Simulation summary

r²SCAN predicts that orthorhombic RbHClF (Ima2, No. 46) has a cell volume per atom of 21.9 Å³/atom.